Calculated properties

Q: What does r2SCAN ΔSCF on r2SCAN+rVV10 geometries give for a surface Pt atom (bonded to 9 Pt, and to Al of the adsorbate; level with the adsorbate-free surface's top heavy atom; one of 3 alike) beside reacted AlEt3 (split into C2H5Al (on Pt) and 2 × C2H5 (on Pt)) on clean Pt(111) surface (θ = 0.94 nm⁻²) (remark: its lab check passed, but had no case like this; other products may be lower)?
A: The Pt 4f7/2 core-level binding energy (CLBE, Fermi-level reference, aligned to one measured peak) is 71.12 eV, the Pt 4f7/2 binding energy shift relative to the substrate peak is 0.06 eV, the Pt 4f7/2 CLS in the initial-state approximation, relative to the substrate peak is -0.28 eV and the Pt 4f7/2 final-state shift vs. the substrate line is 0.34 eV.